RbPb2Ta3O10 (P4/mmm) was studied in r²SCAN shifted to the HSE06 gap, where its long-wavelength index of refraction equals 2.13, its electronic part of the relative permittivity (ε_el) equals 4.55, its refractive index n (λ = 589 nm) equals 2.19, its birefringence Δn at long wavelengths equals 0.014, its birefringence (λ = 589 nm) equals 0.007 and its V-number equals 28.
Within r2SCAN meta-GGA, NiPd (C2/m) is found to have a log-log slope of magnetic moment versus volume of 0.29 and a B of 188 GPa.
C14 Laves phase DyRe2 was studied in r2SCAN meta-GGA, where its average QTAIM atomic volume of Dy equals 15.0 Å^3 and its average QTAIM atomic volume of Re equals 20.2 Å^3.
Within r2SCAN meta-GGA, LiErSe2 (R-3m) is found to have a formation energy of -2.0 eV per atom.